Formula	Symmetry	Theory	Remark	Lattice constant a [Å]	Lattice constant b [Å]	Lattice constant c [Å]
PtAgRhAl	Pmmm, no. 47	r2SCAN	doubtful	3.563	4.079	4.090